Simulation summary

r²SCAN run on ZrScCuSe₄ in Imma finished: lattice vibrational free energy at 50 K = 27 meV/atom, lattice vibrational free energy at 100 K = 23 meV/atom, lattice vibrational free energy at 200 K = 2 meV/atom, lattice vibrational free energy at 298 K = -30 meV/atom, lattice vibrational free energy at 600 K = -171 meV/atom, lattice vibrational free energy at 1000 K = -419 meV/atom